First-principles data

[r²SCAN] PtNiCo2Hf4 (Pm), 1/1 superlattice: average distance between Ni and its 9 nearest neighbours = 2.680 Å, average distance between Pt and its 9 nearest neighbours = 2.732 Å